First-principles data

harmonic transition-state theory on RPBE//rev-vdW-DF2 predicts that the reaction CH3CH(CH3)OH* → CH3C(CH3)OH* + H* on Rh(111) precovered with 1.3 hfac per nm² (1.57 nm² cell, hfac: hexafluoroacetylacetonate) (remark: any barrier to entering the layer is left out; may be too fast, as any rise to the separated fragments isn't counted) has a log10 of the probability of reaction per impinging gas molecule at 300 °C, provided the layer does not block it of -12.8. harmonic transition-state theory on RPBE//rev-vdW-DF2 predicts that the reaction Ru(hfac)2(CO)2* → Ru(hfac)2(CO)* + CO* on Ru(0001) precovered with 0.6 hfac per nm² (1.59 nm² cell, hfac: hexafluoroacetylacetonate) (remark: any barrier to entering the layer is left out; may be too fast, as any rise to the separated fragments isn't counted) has a log10 of the probability of reaction per impinging gas molecule at 300 °C, provided the layer does not block it of -22.5. harmonic transition-state theory on RPBE//rev-vdW-DF2 predicts that the reaction CH3CH(CH3)OH* → CH3C(CH3)OH* + H* on Ir(111) precovered with 2.9 CH2CHCH2 per nm² (1.03 nm² cell) (remark: the layer rearranges into a higher form than its reference, and a lower one may exist; may be too fast, as any rise to the separated fragments isn't counted) has a log10 of the probability of reaction per impinging gas molecule at 300 °C, provided the layer does not block it of -23.2. harmonic transition-state theory on optB88-vdW//rev-vdW-DF2 predicts that the reaction Mo(CH2CHCH2)Cp(CO)2* → Mo(cyclo[CCHCHCHCH])(CH2CHCH2)(CO)2* + H* on Mo(321) precovered with 10.8 NH per nm² (cell cross-section 1.67 nm^2) (remark: the same calculation in rev-vdW-DF2 missed its lab check on clean surfaces' barriers; the barrier may be far too high, as the top wasn't joined to the reactant; any barrier to entering the layer is left out; no saddle, as the path falls straight to the products; may be too fast, as any rise to the separated fragments isn't counted) has a log10 of the probability of reaction per impinging gas molecule at 300 °C, provided the layer does not block it of -4.4.